According to PBE0-D3(BJ)/SMD//B3LYP-D4, Si-O bond breaking by HF$_{2}$⁻ in the water-solvated Si(CH$_{3}$)$_{2}$(OH)-OH cluster model of a low-permittivity organosilicate (associative attack at 1 molar etchant, with 3 more water molecules included explicitly) (remark: this method missed its lab check) has a maximum Gibbs energy rise from the reactants or any minimum to a later transition state at 25 °C of 70.3 kJ/mol and a log10 of the pseudo-first-order Eyring rate constant per bond in s⁻¹ at 25 °C and 1 mol/L etchant of 0.5.
At the r2SCAN-D4/SMD//B3LYP-D4 level, the aqueous oxidation of the Si-Si bond of Si(SiH3)2(OH)-SiH3 (a cluster model of silicon) by H2O2 with HF (3 further explicit waters, etchant at 1 mol/L, its parts already together, one-step oxidation) (remark: this method missed its lab check) shows a maximum Gibbs energy rise from the reactants or any minimum to a later transition state at 25 °C of 61.5 kJ/mol and a log₁₀(k$_{TST}$/s⁻¹) per bond (25 °C, [preassociated etchant] = 1 M) of 2.0.